r2SCAN-D4//ωB97X-D3(BJ) predicts that the gas-phase dissociative electron attachment e⁻ + SiCpMe → SiMe⁻ + Cp (remark: not checked against measurements) has a thermodynamic threshold (T = 0 K) of 1.92 eV.

B2GP-PLYP-D3(BJ)//ωB97X-D3(BJ) gives the gas-phase dissociative electron attachment e⁻ + Sn(nBu)Cl2 → Sn(nBu)Cl + Cl⁻ (remark: not checked against measurements) a thermodynamic threshold (T = 0 K) of -1.03 eV.